Calculated properties

AlGa2BiN4 (I-4) / DFT-PBEsol (remark: without LO-TO splitting) / top zone-centre optical mode: 625 1/cm
Ru2ReSb (I4/mmm) / DFT (r2SCAN) (remark: without LO-TO splitting) / top zone-centre optical mode: 244 1/cm
CaSr4S5 (I4/mmm) / WC (remark: without LO-TO splitting) / top zone-centre optical mode: 291 1/cm
WCo2Ge2 (I4/mmm) / DFT-PBEsol (remark: without LO-TO splitting) / top zone-centre optical mode: 359 1/cm